Calculated properties

Q: What does r2SCAN+rVV10 give for C$_6$H$_{10}$F$_6$N$_2$Si [P2/c]?
A: The calculated least direct gap is 4.69 eV.

Task: estimate the GW (G₀W₀@r2SCAN) result for HfSn2F8 [C2/m].
Answer: calculated least direct gap 7.12 eV, quasiparticle weight at valence top 0.82, quasiparticle weight at conduction bottom 0.84, calculated band gap with spin-orbit coupling 6.81 eV and calculated least direct gap with spin-orbit coupling 7.07 eV